Calculated properties

With DD-PBE0 on HSE06 geometries, we obtain for a Ta substitutional on Al in wurtzite AlN (charge +1, spin 1/2, about Cs symmetry, nucleus: Al with 4 N at 1.86 to 1.90 Å, 3.2 Å from the atom with the most spin, mean of 2 alike) (remark: the sign means little, as η is near 1) a quadrupole coupling eQVzz/h of ²⁷Al of -3.66 MHz.